Q: What does DFT (PBEsol) give for the (10-10) surface of LaScPd2Ga2 in P-3m1 (7.7 Å film)?
A: The work function φ is 3.81 eV.

Task: estimate the HSE06 hybrid DFT result for Ta4AgAu in #1 (remark: doubtful: it includes the strain energy of another functional's geometry).
Answer: formation energy referenced to the C2/m phases of Ta2Au and Ta2Ag -0.117 meV/atom

Q: What does BLYP give for the (110) surface of B2 VRu in Pm-3m (16.8 Å film)?
A: The work function φ is 4.28 eV.

Task: estimate the DFT (PBEsol) result for a neutral Vac_Pd center (10-fold site) in Pd7BiAs2 in #69 (30-atom host supercell).
Answer: D(E) averaged from about 0.4 eV below to about 0.4 eV above E_F 0.475 states/eV per atom

Q: What does HSE06 hybrid DFT give for a neutral Vac_Cd center in CdZn3STe3 in #25 (32-atom supercell, referenced to the pure elements) (remark: doubtful: it includes the strain energy of another functional's geometry)?
A: The E_form is 2.92 eV.

Task: estimate the MACE-MPA-0 (machine-learned potential) result for Pd8Si2S in C2/m (remark: doubtful: it relaxed to a cell whose proportions differ from the given one's by over 8%).
Answer: bulk elastic modulus 132 GPa

Task: estimate the DFT-LDA result for the (110) surface of NiAu2Sn4 in C2/m (7.7 Å film) (remark: doubtful: it includes the strain energy of another functional's geometry).
Answer: E_surf 0.92 J m⁻²

Task: estimate the r²SCAN+D4 result for Li2Ba2PSb in #187.
Answer: calculated bandgap energy 1.08 eV

Q: What does DFT (PBEsol) give for a Nb_Rh center in RhSn2 in #140 (1 out of 8)?
A: The ΔE_sub is 1.25 eV.

Q: What does DFT (PBEsol) give for Mn-site vanadium in Mn2Rh3Sb in #164 (1 out of 12)?
A: The ΔE_sub is 0.29 eV.

Task: estimate the DFT (PBEsol) result for a Ce_La center in Mg2LaNbN4 in #31 (1 out of 4).
Answer: lattice parameter along the a axis 7.340 angstrom, lattice constant b 5.971 angstrom, c-axis length 5.389 angstrom, average nearest-neighbor distance at the 4-coordinate dopant site 2.344 angstrom and volume change per atom -0.448 %

Q: What does r2SCAN meta-GGA give for a Re_Mn center in MnCl2Br2 in #2 (1 out of 6)?
A: The net μ_spin per cell is 18 μ_B and the max. atomic spin moment m_s is 3.263 μ_B.